Calculated properties

| compound | system | functional | remark | core-level Ir 4f7/2 binding energy (from the Fermi level, calibrated to one measured line) [eV] | core-level Ir 4f7/2 binding-energy shift (relative to the substrate's own line) [eV] |
|---|---|---|---|---|---|
| O-covered Ir(111) (0.25 ML, fcc sites, 2×2) | surface Ir atom (bonded to 9 Ir, and to N of the adsorbate; 1.0 Å below the adsorbate-free surface's top heavy atom; one of 2 alike) beside intact adsorbed Zr(NMe2)4, 0.98 nm⁻² coverage | RPBE ΔSCF on r2SCAN+rVV10 geometries | its lab check passed, but had no case like this | 60.46 | -0.35 |